Simulation summary

Ag5Cu4 [Fmmm, #69] by MEAM (force field) -> min. optical phonon freq. at Γ (imag. as negative) 45.04 cm⁻¹
CsNaTiO3 [Cmcm], P substituting for O (6-fold site), 1 in 18 by LDA (remark: doubtful) -> computed widest gap in the density of states around EF 1.619 eV
AuCoIr2La6 [R3, #146], Ag dopant on an Ir site (next to 1 Au and 6 La), 1 in 6 by r2SCAN -> substitution energy E_sub 1.54 eV
WV2IrO8 [Imm2], (010) surface, 9.9 Å film by r2SCAN -> work function Φ 5.45 eV
BPRu2Y [Cmcm, #63] by LDA -> computed Eg 0.00 eV
Cs3FH2 [Immm, #71], (001) facet, 6.5 Å film by HSE06+BSE -> binding energy of the lowest Q = 0 exciton 1.492 eV, spectral position of the lowest-energy bright exciton 1.566 eV
FePt8, film with its surfaces parallel to the (100) planes, about 8 Å thick ({110} on the underlying cubic axes), with Pd for the outermost Pt by HSE06 -> computed Eg 0.00 eV
Ag6Sn5 [C2/c, #15] by r2SCAN -> density of states within about 0.4 eV of the Fermi energy 0.356 states/eV per atom
Cl6KNa2Y [R3, #146], O dopant on a Cl site (site 1 of 2), 1 in 18 by PBEsol -> substitution energy E_sub 2.34 eV
post-perovskite magnesium metagermanate [Cmcm, #63], Fe dopant on a Ge site, 25% Fe by PBEsol -> total spin moment per cell 2 μB, maximum atom-resolved spin moment 1.592 μB
FrGaS2 [C2/c, #15] by r2SCAN -> heat of formation -1.23 eV per atom
Au5Sb2Sn2 [C2/m, #12] by r2SCAN -> density of states within about 0.4 eV of the Fermi energy 0.369 states/eV per atom
Cl3I2In5 [C2/m, #12], (010) facet, 9.5 Å film by r2SCAN -> specific surface energy 0.07 J/m2
BaRh2F12 [P-1], neutral Rh vacancy, 30-atom cell by r2SCAN+D3(BJ) -> total spin moment per cell 9 μB, maximum atom-resolved spin moment 1.164 μB
In3Al5N8 [Cm], neutral N vacancy (site 5 of 8), 48-atom cell, from the pure elements by PBEsol -> E_f 2.09 eV
InGa4Te7 [Pmn21], Si substituting for Ga (site 2 of 2), 1 in 8 by r2SCAN -> a-axis lattice constant 16.99 angstrom, cell length b 7.076 angstrom, lattice parameter c 6.841 angstrom, doped-site bond distance d_avg, averaged over the 4 nearest neighbours 2.538 angstrom, lattice volume change on a per-atom basis -1.562 %
Br5CsMgRb2 [Immm, #71] by PBEsol -> heat of formation -1.82 eV per atom
CuYZn [P-62m, #189], (10-10) facet, 18.3 Å film by r2SCAN+SOC -> work function Φ 3.22 eV
B3InN4 [P3m1, #156], (11-20) facet, 6.9 Å film by HSE06 -> specific surface energy -0.90 J/m2
AgGeLaTe3 [P2_1/m, #11], neutral Te-on-Ge antisite defect, 24-atom cell, from the pure elements by HSE06 (remark: doubtful: it includes the strain energy of another functional's geometry) -> E_f 1.42 eV
AlIn2N4Sc [R3m, #160], (11-20) facet, 7.9 Å film by vdW-DF3-opt2 -> work function Φ 4.58 eV
AlGaIn2Se4 [P1, #1] by r2SCAN -> volume per atom 27.9 Å^3/atom
Zn4SSe3 [P-4m2], As substituting for Se (site 2 of 2), 1 in 12 by RS-DDH (remark: doubtful) -> total spin moment per cell 1 μB
Sn5Ge11 [P1], neutral Ge vacancy (site 11 of 11), 48-atom cell, Ge-rich by HSE06 (remark: doubtful: it includes the strain energy of another functional's geometry) -> E_f 1.39 eV